CuPdSn intermetallic (space group I4/mmm) / MACE-MPA-0 (machine-learned potential) / bulk modulus B: 104 GPa
potassium rubidium titanium chloride KRbTiCl5 (space group Pmm2), superlattice period 2 + 2 / MACE-MPA-0 (machine-learned potential) / bulk modulus B: 15 GPa
Ba2Sr2AgAuO4F2 (space group Cm), superlattice period 2 + 2 / PBEsol / bulk modulus B: 50 GPa
ZrSnGe2O8 (space group Cmmm), superlattice period 1 + 1 / MACE-MPA-0 (machine-learned potential) / bulk modulus B: 193 GPa
BaLi2O2 (space group I41/amd) / rigid-ion Morse (force field) / bulk modulus B: 49 GPa
LaAu4In intermetallic (space group F-43m) / PET-OMat-S (machine-learned potential) / bulk modulus B: 95 GPa
PtAuNiGa intermetallic (space group P4/nmm), superlattice period 1 + 1 / PBEsol / bulk modulus B: 196 GPa
LaAlTeSe (space group Pm), 1 + 1 superlattice / PET-OMAD-S (machine-learned potential) / bulk modulus B: 53 GPa
Nb5V5Cr2 (space group Pmmm), 1 + 1 superlattice / MACE-MPA-0 (machine-learned potential) / bulk modulus B: 187 GPa
WV2Re2Al (space group Imm2), 1 + 1 superlattice / MACE-MPA-0 (machine-learned potential) / bulk modulus B: 261 GPa
CoFeAl4 intermetallic (space group P4/mmm) / PET-OMat-S (machine-learned potential) / bulk modulus B: 133 GPa
KNaCu2TeSe (space group P-3m1), superlattice period 2 + 2 / PBEsol / bulk modulus B: 38 GPa
CoRhPt4 (space group Cmme), 2 + 2 superlattice / PET-OMat-S (machine-learned potential) / bulk modulus B: 213 GPa
Hg3S2Se (space group Cc) / Stillinger-Weber (force field) / bulk modulus B: 62 GPa
B8 BaO / r2SCAN / bulk modulus B: 75 GPa [experiment: BaO (halite, Fm-3m): bulk modulus 66.2 GPa (isothermal)]
Ni2Pd2Au intermetallic (space group Pmmm), superlattice period 1 + 1 / EAM (force field) / bulk modulus B: 157 GPa
Mg2TaPd3 intermetallic (space group P4/mmm) / PET-MAD-S 1.6 (machine-learned potential) / bulk modulus B: 110 GPa
Sc2HfTl intermetallic (space group P4/mmm) / PBEsol / bulk modulus B: 79 GPa
ordered InAs0.5P0.5 (space group P4/nmm), superlattice period 2 + 2 / r2SCAN / bulk modulus B: 76 GPa
Ba4SbBiO (space group I4mm) / MACE-MPA-0 (machine-learned potential) / bulk modulus B: 27 GPa
Mn2CoIrPt4 (space group P4/mmm), 1 + 1 superlattice / PBEsol / bulk modulus B: 243 GPa
wurtzite GeC (space group P63mc) / PBEsol+D3(BJ) / bulk modulus B: 176 GPa
Rh2PtTi2Al2 (space group P21/m), 2 + 2 superlattice / PBEsol / bulk modulus B: 177 GPa
Mo2IrCo intermetallic (space group I4/mmm) / PET-OMat-S (machine-learned potential) / bulk modulus B: 267 GPa
Sc3Pt2 intermetallic (space group P-3m1) / PET-MAD-S 1.6 (machine-learned potential) / bulk modulus B: 108 GPa
NbMoW6 intermetallic (space group Pmmn), superlattice period 2 + 2 / PBEsol / bulk modulus B: 299 GPa
AuAlSn (space group P42/mmc), 1 + 1 superlattice / WC / bulk modulus B: 85 GPa
yttrium lutetium bismuth oxide YLuBi2O8 (space group C2), superlattice period 1 + 1 / SevenNet-l3i5 (machine-learned potential) / bulk modulus B: 115 GPa
CoAgCu4 intermetallic (space group C2/m), superlattice period 2 + 2 / MACE-MPA-0 (machine-learned potential) / bulk modulus B: 122 GPa
Ni3HgAlGa intermetallic (space group Pmmm), superlattice period 1 + 1 / SevenNet-0 (machine-learned potential) / bulk modulus B: 121 GPa
Ba4ZnCd (space group P4/nmm), 2 + 2 superlattice / PET-OMAD-S (machine-learned potential) / bulk modulus B: 14 GPa
ZrNbMo2SiGe (space group P2_1), superlattice period 2 + 2 / PET-MAD-S 1.6 (machine-learned potential) / bulk modulus B: 166 GPa